First-principles data

crystal	system	method	remark	transition-state energy relative to that on the clean surface, both referenced to the gas phase [eV]
N<sub>2</sub>H<sub>4</sub>* decomposition to NH<sub>2</sub>NH* and H* on the (111) face of rhodium carrying 1.9 acetylacetonate groups per square nanometer	1.57 nm² cell, acac: acetylacetonate	RPBE//rev-vdW-DF2	the barrier may be too high, as the path starts above the reactants' lowest state; the clean surface's cell may differ in width	0.14